## intermediate in the aqueous cleavage of the Si-O bond of Si(CH3)2-O in the ring Si(CH3)2O(SiH2O)3 (a cluster model of a low-k organosilicate) by acid hydrolysis with H3O⁺, 3 further explicit waters, etchant at 1 mol/L, associative path; at this point: adduct
ωB97M-V/SMD//B3LYP-D4 results
remark: a structure keeps a stray imaginary mode
Wiberg bond order between the central Si and the leaving O: 0.28
partial charge on the central Si from IAO population analysis: 1.64 e
IAO charge q(O) of the leaving atom: -0.85 e

## the third transition state in the aqueous cleavage of the Si-O bond of Si(OH)3-OB(OH)2 (a cluster model of borosilicate glass) by H3PO4 with H3O⁺, 3 further explicit waters, etchant at 1 mol/L, its parts already together, associative path; at this point: Si-O breaks
ωB97M-V/SMD//B3LYP-D4 results
Wiberg bond order between the central Si and the leaving O: 0.17
partial charge on the central Si from IAO population analysis: 1.92 e
IAO charge q(O) of the leaving atom: -0.73 e

## the second transition state in the aqueous cleavage of the Si-O bond of SiF3-OSi(OH)3 (a cluster model of SiO2) by acid hydrolysis with H3O⁺, 1 further explicit water, etchant at 1 mol/L, associative path; at this point: 2 H transfers
ωB97M-V/SMD//B3LYP-D4 results
Wiberg bond order between the central Si and the leaving O: 0.52
partial charge on the central Si from IAO population analysis: 2.08 e
IAO charge q(O) of the leaving atom: -0.92 e

## first transition state in the aqueous cleavage of the Si-O bond of Si(CH3)(OH)2-OH (a cluster model of a low-k organosilicate) by OH⁻, 3 further explicit waters, etchant at 1 mol/L, associative path; at this point: Si-O forms
ωB97M-V/SMD//B3LYP-D4 results
Wiberg bond order between the central Si and the leaving O: 0.71
partial charge on the central Si from IAO population analysis: 1.80 e
IAO charge q(O) of the leaving atom: -0.93 e
bond order (Wiberg) of the nascent Si–O bond: 0.20